DFT results

formula  space group  case  functional  remark  result
Al8SbAs7  F-43m  Ir on Al's site, an ordered alloy, on the 16e site with 3 As + 1 Sb neighbours at a mean 2.49 Å, with the pure elements as reservoirs  rev-vdW-DF2 with HSE06 band edges  not checked against measurements  formation energy with Fermi level in mid gap 2.59 eV; most stable charge with Fermi level in mid gap 0.00 e
orthorhombic Sb2Se3  -  W interstitial (W_i), μ_i = μ_i(pure element) for every species  HSE  a lower state may be missing; a hybrid suits this metal reservoir poorly; not checked against measurements  formation energy with Fermi level in mid gap 1.70 eV; most stable charge with Fermi level in mid gap 3 e; formation energy with Fermi level at valence band top (charge +5) -1.56 eV; formation energy with Fermi level at valence band top (charge +3) -0.47 eV; formation energy with Fermi level at valence band top (charge -1) 3.44 eV; formation energy with Fermi level at valence band top (charge -2) 4.64 eV
Ge4SeS3  P-1  Be on Ge's site, an ordered alloy, on the 2i site with 3 S neighbours at a mean 2.44 Å, with the pure elements as reservoirs  HSE  a lower state may be missing; not checked against measurements  formation energy with Fermi level in mid gap -1.00 eV; most stable charge with Fermi level in mid gap 0.00 e; formation energy with Fermi level at valence band top (charge 0) -1.00 eV
InAl3As4  P-43m  Sn on As's site, an ordered alloy, with the pure elements as reservoirs  HSE  not checked against measurements  formation energy with Fermi level in mid gap 2.19 eV; most stable charge with Fermi level in mid gap -1 e; formation energy with Fermi level at valence band top (charge +1) 2.28 eV; formation energy with Fermi level at valence band top (charge 0) 2.55 eV; formation energy with Fermi level at valence band top (charge -1) 3.26 eV
rhombohedral Bi2Te3  R-3m  Sn on Bi's site, with the pure elements as reservoirs  r2SCAN+rVV10 with HSE06 band edges  not checked against measurements  formation energy with Fermi level in mid gap 0.16 eV; most stable charge with Fermi level in mid gap -1 e
tetragonal ordered AlSb0.5As0.5  P-4m2, #115  Ru-on-Al substitution (Ru_Al), chemically ordered alloy, elemental reservoirs (Δμ_i = 0 for all species)  rev-vdW-DF2 with HSE06 band edges  not checked against measurements  formation energy with Fermi level in mid gap 2.50 eV; most stable charge with Fermi level in mid gap 0.00 e
cubic ordered ZnSe0.25S0.75  P-43m, #215  Cl-on-Se substitution (Cl_Se), chemically ordered alloy, elemental reservoirs (Δμ_i = 0 for all species)  r2SCAN with HSE06 band edges  not checked against measurements  formation energy with Fermi level in mid gap -0.18 eV; most stable charge with Fermi level in mid gap 1 e
2H-MoSe2  -  Ar interstitial (Ar_i), μ_i = μ_i(pure element) for every species  r2SCAN+rVV10 with HSE06 band edges  a lower state may be missing; not converged with the cell's size; not checked against measurements  formation energy with Fermi level in mid gap 3.53 eV; most stable charge with Fermi level in mid gap 0.00 e
alpha-NbO2  -  H interstitial (H_i), μ_i = μ_i(pure element) for every species  r2SCAN with HSE06 band edges  a lower state may be missing; not checked against measurements  formation energy with Fermi level in mid gap 0.52 eV; most stable charge with Fermi level in mid gap 1 e
orthorhombic ordered Mg0.5Zn0.5O  Pmc2_1, #26  N interstitial (N_i), chemically ordered alloy, elemental reservoirs (Δμ_i = 0 for all species)  rev-vdW-DF2 with HSE06 band edges  a lower state may be missing; not checked against measurements  formation energy with Fermi level in mid gap 3.84 eV; most stable charge with Fermi level in mid gap 1 e
LiNbO3-type LiTaO3  -  Fe-on-Li substitution (Fe_Li), μ_i = μ_i(pure element) for every species  rev-vdW-DF2 with HSE06 band edges  not checked against measurements  formation energy with Fermi level in mid gap 1.93 eV; most stable charge with Fermi level in mid gap 2 e
monoclinic ordered Ga0.125Al0.875N  Cm, #8  vanadium-on-Ga substitution, chemically ordered alloy, elemental reservoirs (Δμ_i = 0 for all species)  HSE  a hybrid suits this metal reservoir poorly; not checked against measurements  formation energy with Fermi level in mid gap -0.58 eV; most stable charge with Fermi level in mid gap 0.00 e; formation energy with Fermi level at valence band top (charge +2) -4.10 eV; formation energy with Fermi level at valence band top (charge +1) -2.83 eV; formation energy with Fermi level at valence band top (charge 0) -0.58 eV; formation energy with Fermi level at valence band top (charge -1) 4.05 eV
zircon-type ZrSiO4  -  Au-on-Zr substitution (Au_Zr), μ_i = μ_i(pure element) for every species  HSE  a hybrid suits this metal reservoir poorly; not checked against measurements  formation energy with Fermi level in mid gap 13.20 eV; most stable charge with Fermi level in mid gap -2 e; formation energy with Fermi level at valence band top (charge +3) 13.87 eV; formation energy with Fermi level at valence band top (charge +2) 14.11 eV; formation energy with Fermi level at valence band top (charge +1) 14.74 eV; formation energy with Fermi level at valence band top (charge 0) 15.43 eV
tetragonal ordered In0.5Al0.5P  P-4m2, #115  C interstitial (C_i), μ_i = μ_i(pure element) for every species  r2SCAN with HSE06 band edges  a lower state may be missing; not checked against measurements  formation energy with Fermi level in mid gap 4.26 eV; most stable charge with Fermi level in mid gap 0.00 e
cubic ZnS  -  Re-on-Zn substitution (Re_Zn), μ_i = μ_i(pure element) for every species  rev-vdW-DF2 with HSE06 band edges  not checked against measurements  formation energy with Fermi level in mid gap 4.23 eV; most stable charge with Fermi level in mid gap 1 e
zinc blende ZnSe  -  Er-on-Zn substitution (Er_Zn), μ_i = μ_i(pure element) for every species  rev-vdW-DF2 with HSE06 band edges  the guest's 4f shell is frozen; not checked against measurements  formation energy with Fermi level in mid gap -1.45 eV; most stable charge with Fermi level in mid gap 1 e
orthorhombic Si2CN4  Aea2, #41  Bi-on-C substitution (Bi_C), μ_i = μ_i(pure element) for every species  r2SCAN with HSE06 band edges  not converged with the cell's size; not checked against measurements  formation energy with Fermi level in mid gap 3.83 eV; most stable charge with Fermi level in mid gap -1 e
tetragonal ordered Ga0.5Al0.5Sb  P-4m2, #115  In-on-Al substitution (In_Al), chemically ordered alloy, elemental reservoirs (Δμ_i = 0 for all species)  rev-vdW-DF2 with HSE06 band edges  not checked against measurements  formation energy with Fermi level in mid gap 0.39 eV; most stable charge with Fermi level in mid gap 0.00 e
cubic ordered Ga0.25Al0.75P  P-43m, #215  Mg-on-Ga substitution (Mg_Ga), chemically ordered alloy, elemental reservoirs (Δμ_i = 0 for all species)  rev-vdW-DF2 with HSE06 band edges  not checked against measurements  formation energy with Fermi level in mid gap 0.20 eV; most stable charge with Fermi level in mid gap -1 e
alpha-quartz GeO2  -  Pd interstitial (Pd_i), μ_i = μ_i(pure element) for every species  rev-vdW-DF2 with HSE06 band edges  a lower state may be missing; not checked against measurements  formation energy with Fermi level in mid gap 1.88 eV; most stable charge with Fermi level in mid gap 1 e
wurtzite CdS  -  Re-on-Cd substitution (Re_Cd), μ_i = μ_i(pure element) for every species  rev-vdW-DF2 with HSE06 band edges  not checked against measurements  formation energy with Fermi level in mid gap 3.37 eV; most stable charge with Fermi level in mid gap 1 e